r²SCAN predicts that PbSc2Te (P-6m2) has an electrical resistivity at 300 K of 38 micro-ohm cm.
GGA-PBEsol predicts that Th4PdZn (I422) has an electrical resistivity at 300 K of 70 micro-ohm cm.
r²SCAN gives PtHg4 (Im-3m) an electrical resistivity at 300 K of 21 micro-ohm cm.
GGA-PBEsol predicts that In2Cd2YLa (P3m1) has an electrical resistivity at 300 K of 28 micro-ohm cm.
r²SCAN gives Rh2SrBP (I4mm) an electrical resistivity at 300 K of 26 micro-ohm cm.
GGA-PBEsol gives Ag4Mg (I4/m) an electrical resistivity at 300 K of 3 micro-ohm cm.
GGA-PBEsol predicts that Al6GaAg (P-6m2) has an electrical resistivity at 300 K of 8 micro-ohm cm.
GGA-PBEsol gives ZrTiInC (P-6m2) an electrical resistivity at 300 K of 14 micro-ohm cm.